formula & symmetry & case & method & remark & E$_f$ [eV per atom] \\
\hline
monoclinic Co$_2$FeS$_4$ & C2/m & - & GGA-PBE & - & -0.41 \\
Ge3Hf3N8 & Pm & - & DFT-LDA & - & -0.93 \\
monoclinic O$_7$Ta$_2$Zn$_2$ & C2/m & - & GGA-PBE & - & -2.27 \\
hexagonal ordered WSe$_{1.5}$Te$_{0.5}$ & P$\bar{6}$m2 & P3m1-ordered, unlike-pair fraction 15% & vdW-DF-C09 & doubtful: it includes the strain energy of another functional's geometry & -0.35 \\